First-principles data

compound; space group; case; method; remark; result
LuGa3; Pm-3m; -; DFT-r2SCAN; -; "density of electronic states g(E) within roughly 0.2 eV on either side of the Fermi level 0.359 states/eV per atom; average band velocity magnitude at EF 8.247 10⁵ m/s"
PtGe2; Pnnm; shear strain of +3% between the [010] and [100] directions; DFT-PBEsol; -; density of electronic states g(E) within roughly 0.2 eV on either side of the Fermi level 0.368 states/eV per atom
MnHgSSe; P3m1; at 0.5 GPa; DFT-PBEsol; doubtful; "density of electronic states g(E) within roughly 0.2 eV on either side of the Fermi level 0.087 states/eV per atom; spin polarization near the Fermi level 10.17 %"
La2Mn3AuSi4; P-4m2; -; DFT-r2SCAN; -; "density of electronic states g(E) within roughly 0.2 eV on either side of the Fermi level 0.385 states/eV per atom; spin polarization near the Fermi level 4.03 %; largest atomic spin magnetic moment 3.497 Bohr magnetons"
Hf4WC5; R-3m; +2.4% axial strain along [0001] at fixed cross-section; LDA (VWN); -; density of electronic states g(E) within roughly 0.2 eV on either side of the Fermi level 0.201 states/eV per atom
MoNi; P4/mmm; (001) biaxial strain, ε = -0.8%; DFT-PBEsol; -; "density of electronic states g(E) within roughly 0.2 eV on either side of the Fermi level 1.051 states/eV per atom; average band velocity magnitude at EF 4.024 10⁵ m/s; E(ε) − E(0) 1.773 meV/atom; mean biaxial stress (tension positive) -2.123 GPa"
Pt2Si3C3Sn2; P3m1; (11-20)-plane biaxial strain: +2.4%, cell clamped out of plane; optB88-vdW; -; density of electronic states g(E) within roughly 0.2 eV on either side of the Fermi level 0.313 states/eV per atom
PbGe3; P3m1; -; LAK; -; density of electronic states g(E) within roughly 0.2 eV on either side of the Fermi level 0.114 states/eV per atom
Zr3Nb3Ga2; Pmm2; on the lattice of Ta3Nb3Ga2; WC; -; density of electronic states g(E) within roughly 0.2 eV on either side of the Fermi level 1.179 states/eV per atom
V2SSe3; P3m1; -; DFT-PBE; -; "density of electronic states g(E) within roughly 0.2 eV on either side of the Fermi level 0.344 states/eV per atom; spin polarization near the Fermi level -29.75 %; largest atomic spin magnetic moment 1.199 Bohr magnetons"
CdHf5; P-62m; -; DFT-PBE; -; density of electronic states g(E) within roughly 0.2 eV on either side of the Fermi level 0.800 states/eV per atom
Li4SnSiP4; Amm2; under an applied pressure of 12 GPa; DFT-PBE; -; density of electronic states g(E) within roughly 0.2 eV on either side of the Fermi level 0.174 states/eV per atom
HfZrN2; P-3m1; -0.75% uniaxial deformation along [11-20]; DFT-PBEsol; -; density of electronic states g(E) within roughly 0.2 eV on either side of the Fermi level 0.279 states/eV per atom
Ti3VSi4; Pmmm; (010) biaxial strain, ε = -3%; DFT-PBE; -; "density of electronic states g(E) within roughly 0.2 eV on either side of the Fermi level 0.643 states/eV per atom; E(ε) − E(0) 25.14 meV/atom; mean biaxial stress (tension positive) -10.36 GPa"
HfZrCN; R3m; (0001) biaxial strain, ε = -2.25%; r2SCAN+rVV10; -; "density of electronic states g(E) within roughly 0.2 eV on either side of the Fermi level 0.229 states/eV per atom; average band velocity magnitude at EF 8.851 10⁵ m/s"
Pd4GeSi3; Pm; -; DFT-PBE; -; density of electronic states g(E) within roughly 0.2 eV on either side of the Fermi level 0.266 states/eV per atom